Calculated properties

formula & symmetry & functional & bulk elastic modulus [GPa] \\
\hline
Mg2YNi & Cmcm & DFT (PBEsol) & 62 \\
intermetallic FeCo$_{4}$ & R$\bar{3}$m & SevenNet-l3i5 (machine-learned potential) & 164 \\